Simulation summary

| crystal | space group | system | functional | remark | result |
|---|---|---|---|---|---|
| CdSn3O4 | I4mm | - | rVV10 | - | electron effective mass 0.88 m_e |
| orthorhombic CaPbSn2O6 | Pmm2, No. 25 | - | mBJ | - | calculated smallest direct gap 3.512 eV |
| MoNb2Si3Ge3 | C2 | - | r²SCAN | - | formation energy -0.34 eV/atom |
| Ca3Mg2Cu2As4 | P-3m1 | - | GGA-PBEsol | doubtful: the gap is so narrow that the bands may be inverted | electron effective mass 0.39 m_e |
| D022 TaAl3 | I4/mmm | - | GGA-PBEsol | - | elastic constant C13 59.39 GPa; elastic constant C33 290.6 GPa; elastic constant C44 109.8 GPa; Poisson's ratio (Hill average) 0.189; longitudinal speed of sound in a polycrystal 6.395 km/s; transverse speed of sound in a polycrystal 3.961 km/s |
| monoclinic YAgGa | C2/m, No. 12 | - | PBEsol+SOC | - | density of states within about 0.2 eV of the Fermi level 0.510 states/eV per atom |
| hexagonal NbAu2 | P6/mmm, No. 191 | -3% (11-20) biaxial strain | r²SCAN | doubtful | mean Fermi velocity 6.067 10⁵ m/s |
| Ba2Mg3Sb2O2 | I4/mmm | - | GGA-PBEsol | - | hole mass (harmonic mean over directions) 0.335 m_e |
| monoclinic C7H5F2NO | P21, No. 4 | at 2 GPa | r2SCAN+D3(BJ) | - | lowest optical phonon at the zone centre (negative if imaginary) 68.13 cm⁻¹ |
| tetragonal Zr5Ru4In | P4/mmm, No. 123 | - | r²SCAN | - | bulk modulus 155 GPa |
| rhombohedral VMo5ZrN7 | R3m, No. 160 | - | GGA-PBEsol | - | calculated band gap 0.00 eV |
| orthorhombic ZrCoGa2 | Cmcm, No. 63 | - | GGA-PBEsol | - | density of states within about 0.2 eV of the Fermi level 0.510 states/eV per atom; shear modulus (Hill average) 75.70 GPa; Young's modulus (Hill average) 194.7 GPa; Poisson's ratio (Hill average) 0.286; longitudinal speed of sound in a polycrystal 5.601 km/s; transverse speed of sound in a polycrystal 3.066 km/s |
| orthorhombic LiGa3 | Cmmm, No. 65 | - | r²SCAN | - | density of states within about 0.2 eV of the Fermi level 0.324 states/eV per atom; mean Fermi velocity 11.94 10⁵ m/s |
| cubic VFeCoGa | F-43m, No. 216 | - | PBEsol+DMFT | - | largest lasting moment of a d shell in the paramagnet 0.592 μB; largest instantaneous moment of a d shell 1.801 μB; mass enhancement of the quasiparticles 1.843 |
| orthorhombic Bi3NbO7 | C2221, No. 20 | +1.6% (010) biaxial strain | r²SCAN | - | longest distance from O to its first shell of neighbours 2.480 Å; strain normal to the (010) plane -1.391 % |
| trigonal Sn5SiGe6 | P3m1, No. 156 | -3% (0001) biaxial strain | AM05 | - | volume 26.4 Å³/atom |
| tetragonal Au4Ag5 | I4/mmm, No. 139 | - | GGA-PBEsol | - | formation energy -0.05 eV/atom |
| cubic NaBaHfNbO6 | F-43m, No. 216 | - | HSE06@PBE | - | calculated band gap 4.36 eV |
| InTlF6 | R-3 | - | r²SCAN | - | formation energy -2.39 eV/atom |
| Al2SbAs | R-3m | - | DFT-LDA | doubtful: it includes the strain energy of another functional's geometry | formation energy -0.05 eV/atom |
| trigonal Hf3Ti2Se9Te | P3m1, No. 156 | at 1.5 GPa | r2SCAN+rVV10 | - | density of states within about 0.4 eV of the Fermi level 0.210 states/eV per atom |
| orthorhombic Ti2Pt3 | Cmcm, No. 63 | - | GGA-PBEsol | - | formation energy -0.92 eV/atom |
| orthorhombic CoNi | Pmma, No. 51 | at 10 GPa | r²SCAN | - | volume 10.2 Å³/atom |
| trigonal ScHfTaO6 | P-31c, No. 163 | -1.5% (0001) biaxial strain | r²SCAN | - | volume 11.9 Å³/atom |